- Zr2Mg2C in R-3m: r²SCAN optical reflectivity R at 450 nm 57 %, optical reflectivity R at 550 nm 67 %, optical reflectivity R at 633 nm 74 %, optical reflectivity R at 650 nm 74 %